Simulation summary

The (Ge_Si + Si_C) complex in 4H-SiC was studied in hybrid DFT (HSE06) (remark: Ge_Si–Si_C(0) can rearrange into a lower defect), where its E_bind for EF at midgap (> 0 is attractive) equals 0.10 eV, its E_bind for EF at the CBM (> 0 is attractive) equals 0.10 eV and its E_bind for neutral pair from neutral constituents (> 0 is attractive) equals 0.10 eV.

Within PBE0, the (Lu_Hf + Si_Hf) complex in baddeleyite-type HfO2 (remark: some electrons of Lu_Hf–Si_Hf(-2) may be the host's own) is found to have an E_bind for Lu_Hf[−1] + Si_Hf[−1] ⇌ (Lu_Hf-Si_Hf)[−2] (> 0 is attractive) of 0.07 eV.

The (Mn_Ga + N_i) complex in wurtzite GaN (space group P63mc) was studied in DFT (r2SCAN), where its E_bind for Mn_Ga[+1] + N_i[+1] ⇌ (Mn_Ga-N_i)[+2] (> 0 is attractive) equals 1.00 eV, its E_bind for Mn_Ga[0] + N_i[+1] ⇌ (Mn_Ga-N_i)[+1] (> 0 is attractive) equals 1.44 eV, its E_bind for Mn_Ga[−1] + N_i[+1] ⇌ (Mn_Ga-N_i)[0] (> 0 is attractive) equals 2.18 eV and its E_bind for Mn_Ga[−1] + N_i[0] ⇌ (Mn_Ga-N_i)[−1] (> 0 is attractive) equals 1.56 eV.

Within DFT (r2SCAN), the (V_Si + F_i) complex in c-Si is found to have an E_bind for V_Si[0] + F_i[+1] ⇌ (V_Si-F_i)[+1] (> 0 is attractive) of 2.30 eV, an E_bind for V_Si[−1] + F_i[+1] ⇌ (V_Si-F_i)[0] (> 0 is attractive) of 2.56 eV and an E_bind for V_Si[0] + F_i[−1] ⇌ (V_Si-F_i)[−1] (> 0 is attractive) of 2.51 eV.

Within hybrid DFT (HSE06), the (F_O + Ga_Mg) complex in MgO (space group Fm-3m) is found to have an E_bind for EF at the VBM (> 0 is attractive) of -0.58 eV, an E_bind for EF at midgap (> 0 is attractive) of -0.58 eV, an E_bind for EF at the CBM (> 0 is attractive) of 1.40 eV and an E_bind for neutral pair from neutral constituents (> 0 is attractive) of 2.49 eV.

The (C_Si + Mg_Si) complex in low quartz (SiO2) was studied in DFT (r2SCAN) (remark: the host may rearrange around C_Si–Mg_Si(+1); C_Si–Mg_Si can rearrange into a lower defect; the host may rearrange around Mg_Si(+1); a lower state of Mg_Si(+1) may be missing), where its E_bind for C_Si[0] + Mg_Si[+1] ⇌ (C_Si-Mg_Si)[+1] (> 0 is attractive) equals 1.66 eV.

Within PBE0, Ge on Al's site next to interstitial N in wurtzite AlN (space group P63mc) is found to have an E_bind for Ge_Al[+1] + N_i[+1] ⇌ (Ge_Al-N_i)[+2] (> 0 is attractive) of -0.86 eV, an E_bind for Ge_Al[+1] + N_i[0] ⇌ (Ge_Al-N_i)[+1] (> 0 is attractive) of 0.02 eV, an E_bind for Ge_Al[+1] + N_i[−1] ⇌ (Ge_Al-N_i)[0] (> 0 is attractive) of 0.82 eV and an E_bind for Ge_Al[−1] + N_i[−1] ⇌ (Ge_Al-N_i)[−2] (> 0 is attractive) of 1.30 eV.

Within DFT (r2SCAN), the (Si_Hf + Si_Hf) complex in ordered Hf0.5Zr0.5O2 (space group Pc) (ordered alloy phase) is found to have an E_bind for Si_Hf[0] + Si_Hf[+1] ⇌ (Si_Hf-Si_Hf)[+1] (> 0 is attractive) of 1.14 eV and an E_bind for Si_Hf[0] + Si_Hf[0] ⇌ (Si_Hf-Si_Hf)[0] (> 0 is attractive) of 0.98 eV.

Within PBE0, the (Ca_Zr + Nb_Zr) complex in monoclinic ZrO2 is found to have an E_bind for Ca_Zr[−2] + Nb_Zr[+1] ⇌ (Ca_Zr-Nb_Zr)[−1] (> 0 is attractive) of 0.55 eV, an E_bind for Ca_Zr[−2] + Nb_Zr[0] ⇌ (Ca_Zr-Nb_Zr)[−2] (> 0 is attractive) of 0.12 eV and an E_bind for Ca_Zr[−2] + Nb_Zr[−1] ⇌ (Ca_Zr-Nb_Zr)[−3] (> 0 is attractive) of -0.29 eV.

The (O_N + O_N) complex in beta-Si3N4 was studied in hybrid DFT (HSE06) (remark: some electrons of O_N–O_N(-3) may be the host's own; the host may rearrange around O_N(-3); some electrons of O_N(-3) may be the host's own), where its E_bind for EF at the CBM (> 0 is attractive) equals -1.46 eV.

Within PBE0, Al on Si's site next to N on O's site in HfSiO4 (space group I41/amd) (remark: Al_Si–N_O(+6) has rearranged away from the named sites; Al_Si–N_O(+6) may not be converged; N_O(+5) may not be converged; the host may rearrange around N_O(+5)) is found to have an E_bind for Al_Si[+1] + N_O[+5] ⇌ (Al_Si-N_O)[+6] (> 0 is attractive) of 4.50 eV.

The (Si_Ga + V_Ga) complex in CuAu-type In0.5Ga0.5As (ordered alloy phase) was studied in DFT (r2SCAN) (remark: Si_Ga–v_Ga can rearrange into a lower defect; v_Ga can rearrange into a lower defect), where its E_bind for Si_Ga[+1] + V_Ga[−2] ⇌ (Si_Ga-V_Ga)[−1] (> 0 is attractive) equals 0.69 eV.

Within hybrid DFT (HSE06), Mg on Al's site next to Y on Al's site in α-Al2O3 (space group R-3c) is found to have an E_bind for Mg_Al[+1] + Y_Al[+1] ⇌ (Mg_Al-Y_Al)[+2] (> 0 is attractive) of 0.22 eV, an E_bind for Mg_Al[0] + Y_Al[+1] ⇌ (Mg_Al-Y_Al)[+1] (> 0 is attractive) of 0.41 eV, an E_bind for Mg_Al[0] + Y_Al[0] ⇌ (Mg_Al-Y_Al)[0] (> 0 is attractive) of 0.42 eV and an E_bind for Mg_Al[−1] + Y_Al[0] ⇌ (Mg_Al-Y_Al)[−1] (> 0 is attractive) of 0.02 eV.

The (F_O + N_O) complex in sinoite (Si2N2O) was studied in hybrid DFT (HSE06), where its E_bind for EF at the VBM (> 0 is attractive) equals -0.27 eV and its E_bind for EF at midgap (> 0 is attractive) equals 0.69 eV.

Within DFT (r2SCAN), the (F_O + Mg_Sc) complex in bixbyite Sc2O3 is found to have an E_bind for F_O[+1] + Mg_Sc[−1] ⇌ (F_O-Mg_Sc)[0] (> 0 is attractive) of 0.50 eV.

The (F_O + Zn_In) complex in bixbyite In2O3 (space group Ia-3) was studied in hybrid DFT (HSE06), where its E_bind for EF at midgap (> 0 is attractive) equals 0.73 eV, its E_bind for EF at the CBM (> 0 is attractive) equals 0.73 eV and its E_bind for neutral pair from neutral constituents (> 0 is attractive) equals 2.52 eV.

The (Hf_In + F_i) complex in InGaZnO4 (space group P2/m) (ordered alloy phase) was studied in hybrid DFT (HSE06) (remark: Hf_In–F_i(+2) can rearrange into a lower defect; Hf_In–F_i can rearrange into a lower defect; F_i can rearrange into a lower defect), where its E_bind for EF at the VBM (> 0 is attractive) equals -0.03 eV.

As on C's site next to a vacancy of C in C (space group Fd-3m) was studied in hybrid DFT (HSE06), where its E_bind for As_C[+1] + V_C[0] ⇌ (As_C-V_C)[+1] (> 0 is attractive) equals 5.48 eV, its E_bind for As_C[+1] + V_C[−1] ⇌ (As_C-V_C)[0] (> 0 is attractive) equals 7.15 eV and its E_bind for As_C[+1] + V_C[−2] ⇌ (As_C-V_C)[−1] (> 0 is attractive) equals 10.60 eV.

Within hybrid DFT (HSE06), the (F_O + V_Ge) complex in alpha-quartz GeO2 (remark: F_O–v_Ge(-3) may not be converged; F_O–v_Ge can rearrange into a lower defect; v_Ge can rearrange into a lower defect) is found to have an E_bind for F_O[−1] + V_Ge[−2] ⇌ (F_O-V_Ge)[−3] (> 0 is attractive) of 3.81 eV.

The (Al_Ga + Li_Ga) complex in β-Ga2O3 was studied in hybrid DFT (HSE06), where its E_bind for Al_Ga[0] + Li_Ga[+1] ⇌ (Al_Ga-Li_Ga)[+1] (> 0 is attractive) equals 0.06 eV, its E_bind for Al_Ga[0] + Li_Ga[0] ⇌ (Al_Ga-Li_Ga)[0] (> 0 is attractive) equals -0.01 eV, its E_bind for Al_Ga[0] + Li_Ga[−1] ⇌ (Al_Ga-Li_Ga)[−1] (> 0 is attractive) equals -0.01 eV and its E_bind for Al_Ga[0] + Li_Ga[−2] ⇌ (Al_Ga-Li_Ga)[−2] (> 0 is attractive) equals 0.03 eV.

Within DFT (r2SCAN), K on Sn's site next to a vacancy of O in alpha-SnO (space group P4/nmm) is found to have an E_bind for K_Sn[−1] + V_O[+2] ⇌ (K_Sn-V_O)[+1] (> 0 is attractive) of 0.75 eV.

The (S_As + Zn_Ga) complex in zinc blende GaAs (space group F-43m) was studied in hybrid DFT (HSE06), where its E_bind for S_As[+1] + Zn_Ga[−1] ⇌ (S_As-Zn_Ga)[0] (> 0 is attractive) equals 0.58 eV.

The (C_B + S_N) complex in BN (space group F-43m) was studied in hybrid DFT (HSE06) (remark: C_B–S_N(-2) can rearrange into a lower defect; C_B–S_N(-2) has rearranged away from the named sites; C_B–S_N can rearrange into a lower defect), where its E_bind for C_B[−1] + S_N[+1] + 2 e⁻ ⇌ (C_B-S_N)[−2] (> 0 is attractive) equals 1.88 eV.